mBEEF gives Al substituting for Zn in Mg2SnZnO4 in Pmm2 (1 in 4) (remark: doubtful: it includes the strain energy of another functional's geometry) a substitution energy of -1.96 eV. HISS+SOC gives a sheet of Te2Se in P63mc (1 layer) (remark: doubtful) an electron affinity of 5.19 eV.